Simulation summary

Formula  Case  Theory  Remark  E<sub>f</sub> (vs. NH<sub>3</sub>(g), H<sub>2</sub>(g)) [eV]
N adatom on Cp-covered Rh(111) (1.9 Cp nm⁻²)  1.57 nm² surface supercell  r2SCAN+rVV10//rev-vdW-DF2  the same calculation in rev-vdW-DF2 missed its lab check on clean surfaces; the slab's lower magnetic state isn't used  0.39